ReMoAu10 (Imm2); DFT (r2SCAN); mean nearest-neighbour (NN) distance of rhenium for a coordination number of 12: 2.868 Å